Computed values

Formula	Case	Method	Result
baddeleyite-type HfO₂	zirconium–strontium complex (ZrHf–SrHf), charge -2, atom: Sr with 7 O at 2.27 to 2.46 Å, part of the defect	r2SCAN	ground-state Bader charge of Sr 1.57 e
antiferrodistortive TiSrO₃	magnesium–fluorine complex (MgTi–FO), charge -1, on the O site with 2 Ti at 1.96 Å and 4 Sr at 2.76 Å, atom: Sr with 1 F at 2.60 Å and 11 O at 2.66 to 2.87 Å, 2.6 Å from the defect	r2SCAN	ground-state Bader charge of Sr 1.63 e; Δq_Bader(Sr) relative to the pristine bulk 0.00 e